| crystal | symmetry | system | functional | result |
|---|---|---|---|---|
| tetragonal Li2MgSnS4 | I-4, #82 | on the lattice of Li2MgGeS4 | HSE06 | nearest-neighbor distance averaged over all atoms 2.371 Å; mean distance between the tin site and the 4 closest atoms 2.379 Å |
| monoclinic Na2CoF2Cl2 | C2/m, #12 | spins up-up-down-down | PBEsol | nearest-neighbor distance averaged over all atoms 2.174 Å |
| tetragonal Zn2InBi2 | I4/mmm, #139 | on the lattice of Zn2InSb2 | r2SCAN | nearest-neighbor distance averaged over all atoms 2.940 Å; mean distance between the bismuth site and the 4 closest atoms 2.815 Å |
| tetragonal CaZn2As2 | P4/nmm, #129 | on the lattice of CaCu2As2 | r2SCAN | nearest-neighbor distance averaged over all atoms 2.574 Å; average distance from the Zn site to the atoms in its nearest-neighbour shell 2.474 Å |
| Ga4Al3P3Sb4 | R3m | +1.6% biaxial strain in the (0001) plane, other dimensions held | r2SCAN | nearest-neighbor distance averaged over all atoms 2.496 Å; smallest first-neighbour distance of antimony 2.614 Å; longest Sb bond length in the first coordination shell 2.688 Å |
| cubic Mn3Ge | Pm-3m, #221 | +1.5% shear strain between [001] and [110] | PBEsol | nearest-neighbor distance averaged over all atoms 2.527 Å; smallest first-neighbour distance of germanium 2.527 Å; longest Ge bond length in the first coordination shell 2.554 Å |
| L12 VCo3 | - | +2.4% biaxial strain in the (001) plane, other dimensions held | r2SCAN | nearest-neighbor distance averaged over all atoms 2.488 Å; smallest first-neighbour distance of vanadium 2.488 Å; longest V bond length in the first coordination shell 2.518 Å |
| rhombohedral Na2InBiI6 | R3, #146 | +1% biaxial strain in the (0001) plane, other dimensions held | HSE06 | nearest-neighbor distance averaged over all atoms 3.165 Å; smallest first-neighbour distance of indium 3.445 Å; longest In bond length in the first coordination shell 3.510 Å |
| triclinic C7H9NO2S | P1, #1 | +1.5% biaxial strain in the (100) plane, other dimensions held | r2SCAN+D3(BJ) | nearest-neighbor distance averaged over all atoms 1.160 Å; smallest first-neighbour distance of carbon 1.081 Å; longest C bond length in the first coordination shell 1.498 Å |
| trigonal ScAlSi2 | P-3m1, #164 | on the lattice of YAlSi2 | PBEsol | nearest-neighbor distance averaged over all atoms 2.569 Å; mean distance between the scandium site and the 9 closest atoms 2.954 Å |
| AlLiF6 | R-3 | on the lattice of AlAgF6 | r2SCAN | nearest-neighbor distance averaged over all atoms 1.774 Å; mean distance between the lithium site and the 6 closest atoms 1.856 Å |
| Y3AsS | P21/m | on the lattice of Sc3AsS | r2SCAN | nearest-neighbor distance averaged over all atoms 2.611 Å; average distance from the Y site to the atoms in its nearest-neighbour shell 2.686 Å |
| hexagonal Pt2Si3 | P63/mmc, #194 | +3% biaxial strain in the (10-10) plane, other dimensions held | r2SCAN | nearest-neighbor distance averaged over all atoms 2.502 Å; smallest first-neighbour distance of platinum 2.456 Å; longest Pt bond length in the first coordination shell 2.809 Å |
| MgZn5S6 | C222 | -3% uniaxial strain along [001], other dimensions held | r2SCAN | nearest-neighbor distance averaged over all atoms 2.320 Å; smallest first-neighbour distance of magnesium 2.396 Å; longest Mg bond length in the first coordination shell 2.396 Å |
| monoclinic Mg2Sn3O8 | C2/m, #12 | on the lattice of Mg2Ru3O8 | r2SCAN | nearest-neighbor distance averaged over all atoms 2.004 Å; mean distance between the tin site and the 6 closest atoms 2.021 Å |
| LaNiAl | C2/m | +3.38% shear strain between [010] and [100] | r2SCAN | nearest-neighbor distance averaged over all atoms 2.513 Å; smallest first-neighbour distance of nickel 2.443 Å; longest Ni bond length in the first coordination shell 2.803 Å |
| triclinic CuInSnTeSe3 | P1, #1 | +2.4% uniaxial strain along [010], other dimensions held | HSE06 | nearest-neighbor distance averaged over all atoms 2.541 Å; smallest first-neighbour distance of copper 2.486 Å; longest Cu bond length in the first coordination shell 2.631 Å |
| monoclinic C10H4Bi2S2 | P21/c, #14 | +2% biaxial strain in the (001) plane, other dimensions held | r2SCAN+D3(BJ) | nearest-neighbor distance averaged over all atoms 1.385 Å; smallest first-neighbour distance of sulfur 1.708 Å; longest S bond length in the first coordination shell 1.744 Å |
| tetragonal Sc5Rh4Cu | P4/mmm, #123 | on the lattice of Sc5Co4Cu | PBEsol | nearest-neighbor distance averaged over all atoms 2.687 Å; mean distance between the rhodium site and the 8 closest atoms 2.689 Å |
| monoclinic Sr2Ti2SnO8 | C2/m, #12 | on the lattice of Ca2Ti2SnO8 | HSE06 | nearest-neighbor distance averaged over all atoms 1.992 Å; mean distance between the strontium site and the 6 closest atoms 2.417 Å |
| Pd3TiTeSe7 | Cm | on the lattice of Pt3TiTeSe7 | r2SCAN+D3(BJ) | nearest-neighbor distance averaged over all atoms 2.497 Å; mean distance between the palladium site and the 6 closest atoms 2.547 Å |
| monoclinic CoPt4Ni3Si4 | Pm, #6 | +3% biaxial strain in the (001) plane, other dimensions held | r2SCAN | nearest-neighbor distance averaged over all atoms 2.325 Å; smallest first-neighbour distance of nickel 2.218 Å; longest Ni bond length in the first coordination shell 2.958 Å |
| monoclinic Al3SiCP2N | Pm, #6 | on the lattice of Ga3SiCP2N | r2SCAN | nearest-neighbor distance averaged over all atoms 2.033 Å; mean distance between the aluminum site and the 2 closest atoms 1.979 Å |
| cubic HfFeIr6 | Fm-3m, #225 | on the lattice of HfTaIr6 | r2SCAN | nearest-neighbor distance averaged over all atoms 2.773 Å; mean distance between the iron site and the 12 closest atoms 2.773 Å |